Calculated properties

Mg2PdBi (P4/mmm, No. 123), neutral Pd on the Mg site, 32-atom cell, μ_i = μ_i(pure element) by optB88-vdW (remark: doubtful: it includes the strain energy of another functional's geometry) => E_form 0.24 eV
SnGe3Si10 (Cm, No. 8), neutral vacant Ge site (site 3 of 3), 28-atom cell, μ_i = μ_i(pure element) by PBEsol (remark: doubtful) => E_form 2.63 eV
BeCu2Cl4 (I-42m), neutral Cu interstitial, 35-atom cell, from the pure elements by PBEsol => E_form 2.82 eV
Nb6Mo5Pt (C2/m), neutral Nb-on-Mo antisite (site 3 of 3), 24-atom cell, from the pure elements by r2SCAN => E_form 0.15 eV
BaAuZn2Ge (I4mm, No. 107), neutral vacant Zn site, 25-atom cell, μ_i = μ_i(pure element) by PBEsol => E_form 0.86 eV
Hf6ZrC3N4 (C2/m, No. 12), neutral vacant Hf site (next to 6 C), 42-atom cell, μ_i = μ_i(pure element) by HSE06 (remark: doubtful: it includes the strain energy of another functional's geometry) => E_form 8.86 eV
HfMo2 (Fd-3m), neutral Mo vacancy, 24-atom cell, Hf-rich by PBEsol => E_form 3.16 eV
Hf2V3Rh (R-3m, No. 166), neutral Rh on the vanadium site, 24-atom cell, μ_i = μ_i(pure element) by PET-OMat-S (machine-learned potential) => E_form -1.20 eV
RuIr5 (Cmmm, No. 65), neutral vacant Ru site, 36-atom simulation cell, Ru-rich chemical potentials by r²SCAN+SOC (remark: doubtful: it includes the strain energy of another functional's geometry) => E_form 2.11 eV
BeCdSe2 (I-42d, No. 122), neutral vacant Cd site, 32-atom cell, μ_i = μ_i(pure element) by r2SCAN => E_form 3.43 eV
WSSe (Pmma, No. 51), neutral vacant W site (next to 4 S and 2 Se), 24-atom cell, μ_i = μ_i(pure element) by HSE06+D3(BJ) (remark: doubtful: it includes the strain energy of another functional's geometry) => E_form 6.76 eV
Y5ZrSb6 (C2/m, No. 12), neutral Zr on the Y site (site 2 of 3), 36-atom cell, μ_i = μ_i(pure element) by r²SCAN+D3(BJ)-ATM => E_form 1.63 eV
Pb3Sn2Se4Te (Cm, No. 8), neutral Pb on the Sn site (next to 6 Se), 30-atom cell, μ_i = μ_i(pure element) by PBEsol+SOC (remark: doubtful: it includes the strain energy of another functional's geometry) => E_form -0.13 eV
Y8C3Se4O (R-3m, No. 166), neutral vacant Se site (site 2 of 2), 32-atom cell, μ_i = μ_i(pure element) by PET-OMAD-S (machine-learned potential) => E_form 4.10 eV
Tl2PbHfSe4 (C2/c), neutral Tl-on-Pb antisite, 32-atom cell, from the pure elements by PBEsol => E_form 0.82 eV
TaMn2S6 (C2/m, No. 12), neutral interstitial H atom, 27-atom cell, μ_i = μ_i(pure element) by PET-OMat-S (machine-learned potential) (remark: doubtful: it includes the strain energy of another functional's geometry) => E_form 0.19 eV
Hf3NbMo2N6 (R3, No. 146), neutral vacant Hf site (site 1 of 3), 48-atom cell, μ_i = μ_i(pure element) by HSE06 (remark: doubtful: it includes the strain energy of another functional's geometry) => E_form 4.52 eV
Hf8C3N3 (P-1, No. 2), neutral vacant C site (site 1 of 2), 28-atom cell, μ_i = μ_i(pure element) by PBEsol => E_form 1.67 eV
In2Ga2S3Se (R3m, No. 160), neutral interstitial O atom, 32-atom cell, μ_i = μ_i(pure element) by LDA (remark: doubtful: it includes the strain energy of another functional's geometry) => E_form -0.41 eV
In5Ga3As8 (Pm, No. 6), neutral vacant Ga site (site 1 of 3), 32-atom cell, μ_i = μ_i(pure element) by PBEsol (remark: doubtful) => E_form 2.99 eV
LaPdTl (P31m, No. 157), neutral interstitial N atom, 27-atom cell, μ_i = μ_i(pure element) by rev-vdW-DF2 (remark: doubtful: it includes the strain energy of another functional's geometry) => E_form -0.59 eV
GaAl4P2As3 (R3m, No. 160), neutral P on the As site (site 2 of 3), 70-atom cell, μ_i = μ_i(pure element) by MACE-MPA-0 (machine-learned potential) => E_form -0.32 eV
Ca4RhAg3 (R-3m, No. 166), neutral vacant Ca site (next to 5 Ag, 6 Ca and 3 Rh), 32-atom cell, μ_i = μ_i(pure element) by r2SCAN (remark: doubtful) => E_form 1.40 eV
AlHfNbO6 (P4_2nm, No. 102), neutral vacant Nb site, 36-atom cell, μ_i = μ_i(pure element) by r2SCAN => E_form 17.04 eV